Calculated properties

compound	symmetry	method	energy relative to the Fmmm order [meV/atom]
K2TeI2Br2	#38	GGA-PBEsol	14.34